First-principles data

Cs2AuScI6 (space group P4/mmm); GGA-PBE; formation energy from the elements -1.20 eV atom⁻¹
BiPb2TaO6 (space group Pmm2); r²SCAN; formation energy from the elements -1.86 eV atom⁻¹